First-principles data

hydrogenated amorphous silicon-carbon alloy (a-SiC:H) with 42 at.% H (model composition Si₄₀C₄₄H₆₀), reaction Si-C + HBr → Si-Br + H-C of one molecule with one Si-C bond, at one 1.88 Å bond picked as typical, with the attacked Si bonded to 3 C and 1 Si, and the leaving C to 2 H and 2 Si at angles of 101°, 113° and 116° to the bond, before the molecule comes | r²SCAN+rVV10 (remark: the glass is a bond-switching model) | net charge on the attacked Si by Bader partitioning: 2.09 e | AIM charge on the departing carbon atom: -1.44 e
OSG network (SiCOH) of composition Si₃₀C₁₀O₅₅H₃₀ with a third as many CH3 groups as silicon atoms, reaction Si-CH3 + H2S → Si-SH + CH4 of one molecule with one Si-CH3 bond, at one 1.83 Å bond picked as typical, with the attacked Si bonded to 3 O and 1 C, and the leaving C to 3 H and 1 Si at angles of 110°, 111° and 112° to the bond, with the molecule beside it, before it reacts | r²SCAN+rVV10 (remark: the glass is a bond-switching model) | net charge on the attacked Si by Bader partitioning: 3.14 e | AIM charge on the departing carbon atom: -0.81 e | net atomic charge of the molecule's S from Bader analysis: 0.06 e | Bader charge of the transferred hydrogen: -0.01 e
Si₂N₂O glass, reaction Si-N + CH3OH → Si-OCH3 + H-N of one molecule with one Si-N bond, at one 1.72 Å bond picked for a low transition state, with the attacked Si bonded to 1 O and 3 N, and the leaving N to 3 Si at angles of 87° and 122° to the bond, at the transition state | r²SCAN+rVV10 (remark: a learned potential made the glass; the attacked bond doesn't fully break) | net charge on the attacked Si by Bader partitioning: 3.15 e | AIM charge on the departing nitrogen atom: -2.17 e | net atomic charge of the molecule's O from Bader analysis: -1.31 e | Bader charge of the transferred hydrogen: 0.54 e
La₂Si₂O₇ glass, reaction Si-O + HCl → Si-Cl + H-O of one molecule with one Si-O bond, at one 1.66 Å bond picked as typical, with the attacked Si bonded to 4 O, and the leaving O to 2 Si at an angle of 118° to the bond, before the molecule comes | r²SCAN+rVV10 (remark: a learned potential made the glass) | net charge on the attacked Si by Bader partitioning: 3.21 e | AIM charge on the departing oxygen atom: -1.65 e
carbon-doped oxide (SiCOH) with one CH3 per Si (amorphous Si₂₂C₂₂O₃₃H₆₆ model), reaction Si-CH3 + H2S → Si-SH + CH4 of one molecule with one Si-CH3 bond, at one 1.85 Å bond picked for a low product, with the attacked Si bonded to 2 O and 2 C, and the leaving C to 3 H and 1 Si at angles of 111°, 111° and 112° to the bond, before the molecule comes | r²SCAN+rVV10 (remark: the glass is a bond-switching model) | net charge on the attacked Si by Bader partitioning: 3.04 e | AIM charge on the departing carbon atom: -0.73 e
Si₄₀O₇₀ model of amorphous SiOₓ with x = 1.75, reaction Si-Si + HBr → Si-Br + H-Si of one molecule with one Si-Si bond, at one 2.38 Å bond picked as typical, with the attacked Si bonded to 3 O and 1 Si, and the leaving Si to 3 O and 1 Si at angles of 107°, 108° and 118° to the bond, in the product | r²SCAN+rVV10 (remark: the glass is a bond-switching model) | net charge on the attacked Si by Bader partitioning: 3.12 e | AIM charge on the departing silicon atom: 3.14 e | net atomic charge of the molecule's Br from Bader analysis: -0.68 e | Bader charge of the transferred hydrogen: -0.67 e
Hf₂Si₂O₅N₂ glass, reaction Si-N + HCl → Si-Cl + H-N of one molecule with one Si-N bond, at one 1.72 Å bond picked as typical, with the attacked Si bonded to 2 O and 2 N, and the leaving N to 3 Si at angles of 109° and 128° to the bond, in the product | r²SCAN+rVV10 (remark: a learned potential made the glass; other bonds change too; the attacked bond doesn't fully break) | net charge on the attacked Si by Bader partitioning: 3.11 e | AIM charge on the departing nitrogen atom: -2.09 e | net atomic charge of the molecule's Cl from Bader analysis: -0.74 e | Bader charge of the transferred hydrogen: 0.52 e
hydrogenated silicon-rich silicon nitride (SRN, a-SiN:H, H atomic fraction 13%) represented by Si₅₂N₅₆H₁₆, reaction Si-H + NH3 → Si-NH2 + H2 of one molecule with one Si-H bond, at one 1.48 Å bond picked for a low transition state, with the attacked Si bonded to 1 H and 3 N, and the leaving H to 1 Si, at the transition state | r²SCAN+rVV10 (remark: the glass is a bond-switching model; other bonds change too; a higher saddle may lie on the way) | net charge on the attacked Si by Bader partitioning: 3.08 e | AIM charge on the departing hydrogen atom: -0.54 e | net atomic charge of the molecule's N from Bader analysis: -1.56 e | Bader charge of the transferred hydrogen: 0.38 e
TiSi₂O₆ glass, reaction Si-O + H2O → Si-OH + H-O of one molecule with one Si-O bond, at one 1.64 Å bond picked for a low product, with the attacked Si bonded to 4 O, and the leaving O to 1 Si and 1 Ti at an angle of 140° to the bond, before the molecule comes | r²SCAN+rVV10 (remark: a learned potential made the glass) | net charge on the attacked Si by Bader partitioning: 3.25 e | AIM charge on the departing oxygen atom: -1.39 e
hydrogen-free a-SiOC containing 9 at.% carbon (Si₄₂C₁₀O₆₄ cell), reaction Si-O + H2S → Si-SH + H-O of one molecule with one Si-O bond, at one 1.67 Å bond picked for a low transition state and for a low product, with the attacked Si bonded to 4 O, and the leaving O to 2 Si at an angle of 133° to the bond, with the molecule beside it, before it reacts | r²SCAN+rVV10 (remark: the glass is a bond-switching model) | net charge on the attacked Si by Bader partitioning: 3.26 e | AIM charge on the departing oxygen atom: -1.62 e | net atomic charge of the molecule's S from Bader analysis: 0.08 e | Bader charge of the transferred hydrogen: -0.02 e
a-Si:H supercell of composition H₁₂Si₁₀₈ (hydrogen atomic fraction 10%), reaction Si-Si + CH3OH → Si-OCH3 + H-Si of one molecule with one Si-Si bond, at one 2.38 Å bond picked as typical, with the attacked Si bonded to 4 Si, and the leaving Si to 4 Si at angles of 96°, 110° and 131° to the bond, before the molecule comes | r²SCAN+rVV10 (remark: a learned potential made the glass) | net charge on the attacked Si by Bader partitioning: 0.02 e | AIM charge on the departing silicon atom: 0.14 e
amorphous SiOCN with 11% H (modelled as Si40O40N18C10H14), reaction Si-C + HCl → Si-Cl + H-C of one molecule with one Si-C bond, at one 1.98 Å bond picked for a low transition state, with the attacked Si bonded to 3 O and 1 C, and the leaving C to 2 H and 2 Si at angles of 101°, 102° and 140° to the bond, in the product | r²SCAN+rVV10 (remark: the glass is a bond-switching model) | net charge on the attacked Si by Bader partitioning: 3.19 e | AIM charge on the departing carbon atom: -0.74 e | net atomic charge of the molecule's Cl from Bader analysis: -0.76 e | Bader charge of the transferred hydrogen: 0.00 e
amorphous Zn2SiO4, reaction Si-O + HCl → Si-Cl + H-O of one molecule with one Si-O bond, at one 1.65 Å bond picked as typical, with the attacked Si bonded to 4 O, and the leaving O to 1 Si and 2 Zn at angles of 117° and 134° to the bond, in the product | r²SCAN+rVV10 (remark: a learned potential made the glass; other bonds change too; the molecule splits at another bond first; the attacked bond doesn't fully break) | net charge on the attacked Si by Bader partitioning: 3.20 e | AIM charge on the departing oxygen atom: -1.46 e | net atomic charge of the molecule's Cl from Bader analysis: -0.70 e | Bader charge of the transferred hydrogen: 0.66 e
CaMgSi₂O₆ glass, reaction Si-O + NH3 → Si-NH2 + H-O of one molecule with one Si-O bond, at one 1.65 Å bond picked for a low product, with the attacked Si bonded to 4 O, and the leaving O to 1 Si and 2 Mg at angles of 113° and 125° to the bond, with the molecule beside it, before it reacts | r²SCAN+rVV10 (remark: a learned potential made the glass; other bonds change too) | net charge on the attacked Si by Bader partitioning: 3.22 e | AIM charge on the departing oxygen atom: -1.64 e | net atomic charge of the molecule's N from Bader analysis: -1.25 e | Bader charge of the transferred hydrogen: 0.41 e
densified amorphous SiO2, reaction Si-O + NH3 → Si-NH2 + H-O of one molecule with one Si-O bond, at one 1.63 Å bond picked for a low product, with the attacked Si bonded to 4 O, and the leaving O to 2 Si at an angle of 138° to the bond, in the product | r²SCAN+rVV10 (remark: the glass is a bond-switching model; other bonds change too) | net charge on the attacked Si by Bader partitioning: 3.23 e | AIM charge on the departing oxygen atom: -1.46 e | net atomic charge of the molecule's N from Bader analysis: -1.64 e | Bader charge of the transferred hydrogen: 0.65 e
HfSiO₄ glass, reaction Si-O + H2S → Si-SH + H-O of one molecule with one Si-O bond, at one 1.61 Å bond picked for a low transition state and for a low product, with the attacked Si bonded to 4 O, and the leaving O to 1 Si and 1 Hf at an angle of 137° to the bond, in the product | r²SCAN+rVV10 (remark: a learned potential made the glass; other bonds change too; the attacked bond doesn't fully break) | net charge on the attacked Si by Bader partitioning: 3.15 e | AIM charge on the departing oxygen atom: -1.44 e | net atomic charge of the molecule's S from Bader analysis: -0.59 e | Bader charge of the transferred hydrogen: 0.68 e
porous OSG low-k dielectric (SiCOH) with Si:CH3 = 3:2 (represented by Si₂₇C₁₈O₄₅H₅₄), reaction Si-CH3 + CH3OH → Si-OCH3 + CH4 of one molecule with one Si-CH3 bond, at one 1.84 Å bond picked as typical, with the attacked Si bonded to 3 O and 1 C, and the leaving C to 3 H and 1 Si at angles of 111°, 111° and 111° to the bond, at the transition state | r²SCAN+rVV10 (remark: the glass is a bond-switching model) | net charge on the attacked Si by Bader partitioning: 3.19 e | AIM charge on the departing carbon atom: -0.62 e | net atomic charge of the molecule's O from Bader analysis: -1.29 e | Bader charge of the transferred hydrogen: 0.46 e
borophosphosilicate glass with three B and two P to 14 Si (modelled as Si28B6P4O75), reaction Si-O + HBr → Si-Br + H-O of one molecule with one Si-O bond, at one 1.61 Å bond picked as typical, with the attacked Si bonded to 4 O, and the leaving O to 2 Si at an angle of 150° to the bond, at the transition state | r²SCAN+rVV10 (remark: the glass is a bond-switching model) | net charge on the attacked Si by Bader partitioning: 3.18 e | AIM charge on the departing oxygen atom: -1.53 e | net atomic charge of the molecule's Br from Bader analysis: -0.65 e | Bader charge of the transferred hydrogen: 0.65 e